DFT results

compound & space group & functional & remark & enthalpy of formation [eV per atom] \\
\hline
CaTiN2 & P-6m2 & DFT-PBEsol & - & -1.03 \\
orthorhombic ScPb$_{2}$TaO$_{6}$ & #38 & r2SCAN+rVV10 & - & -2.64 \\
MnFe3 & R-3m & DFT (r2SCAN) & doubtful: it includes the strain energy of another functional's geometry & 0.21 \\
rhombohedral Mg$_{2}$ZrSiO$_{6}$ & #146 & DFT-PBEsol & doubtful: it includes the strain energy of another functional's geometry & -2.93 \\
orthorhombic MgSn$_{3}$ & #65 & revTPSS & doubtful: it includes the strain energy of another functional's geometry & -0.14 \\
monoclinic Sc$_{2}$InN$_{3}$ & #12 & SevenNet-0 (machine-learned potential) & - & -1.24 \\
Sn5MgO6 & P4mm & DFT (LDA) & - & -1.53 \\
BaSrScTaO6 & P42/mmc & PW91 & doubtful: it includes the strain energy of another functional's geometry & -3.34 \\
tetragonal CoPtSi$_{2}$ & #99 & DFT-PBEsol & - & -0.57 \\
cubic TiIr$_{4}$Al & #216 & DFT (r2SCAN) & - & -0.22 \\
Ta2NbMoSe8 & Imm2 & PBE+D3(BJ) & - & -0.77 \\
Au2PdAg & F-43m & DFT (r2SCAN) & - & -0.08 \\
hexagonal Au$_{2}$In & #194 & DFT (r2SCAN) & - & -0.12 \\
tetragonal ordered HfGe$_{0.5}$Si$_{0.5}$O$_{4}$ & #82 & PW91 & doubtful: it includes the strain energy of another functional's geometry & -2.83 \\
Re3V3Pt2 & P-6m2 & revTPSS & doubtful: it includes the strain energy of another functional's geometry & -0.22 \\
BaHf2W2S6 & P4/mmm & PET-OMAD-S (machine-learned potential) & - & -1.09 \\
YAl2Ge2 & P-3m1 & revPBE & - & -0.40 \\
hexagonal Ca$_{3}$HfCAs$_{2}$ & #187 & DFT-PBEsol & - & -0.47 \\
monoclinic Hf$_{2}$Zr$_{3}$TiN$_{6}$ & #8 & DFT-PBEsol & - & -1.95 \\
cubic Laves phase LuAl$_{2}$ & - & DFT-PBEsol & - & -0.50 \\
rhombohedral Hg$_{2}$PBr & #160 & DFT (LDA) & - & -0.19 \\
InAlN2 & Pna21 & DFT-PBEsol & - & -0.76 \\
SbGaB2N4 & Amm2 & MACE-MPA-0 (machine-learned potential) & doubtful: it relaxed to a cell whose proportions differ from the given one's by over 8% & 0.00 \\
cubic ordered CaHf$_{0.5}$Zr$_{0.5}$O$_{3}$ & #225 & DFT (r2SCAN) & - & -3.44 \\